Simulation summary

Formula  Symmetry  Theory  Magnetic moment per atom [μB/atom]
B2Os  Pnma  hybrid DFT (HSE06)  0.00
LiMo3N4  R3m  DFT (r2SCAN)  0.00
BaSrMgP2  Cmc21  r2SCAN+rVV10  0.00
Au2BeSe4Si  I222  DFT (r2SCAN)  0.00
Ba4HfO12Ti3  R3m  DFT (r2SCAN)  0.00
NbTi2  P-3m1  r2SCAN+rVV10  0.00
C18La5Sr4  P4/mmm  DFT (r2SCAN)  0.00
Cs3AgAu3  Cmcm  r2SCAN+rVV10  0.00
CdHg2S4Zn  I-4  r2SCAN+rVV10  0.00
kesterite Cu2ZnGeS4  I-4  DFT (r2SCAN)  0.00
Cu2MgTiO4  P2/m  DFT (r2SCAN)  0.00
Co25Ni4  I-43m  DFT (r2SCAN)  1.66
Hg3O12PbTi4  Im-3  DFT (r2SCAN)  0.00
CuGaHg2S4  I-42m  hybrid DFT (HSE06)  0.00
InNb6Zr2  I4/mmm  DFT (r2SCAN)  0.00
BaO6TeZr  P312  PBE0  0.00
Al2As4MgSi  I-42m  DFT (r2SCAN)  0.00
Mg3CdO4  Pmn21  hybrid DFT (HSE06)  0.00
Al3Zr5  P-3m1  DFT (r2SCAN)  0.00
AlN4Ti6  P63/mmc  DFT (r2SCAN)  0.00
PdSeSi  Pca21  DFT (r2SCAN)  0.00
B5Lu3O12  Pmna  DFT (r2SCAN)  0.00
Sr6Sn2NH  Fm-3m  DFT (r2SCAN)  0.00
RuSc2Zn3  R-3m  DFT (r2SCAN)  0.00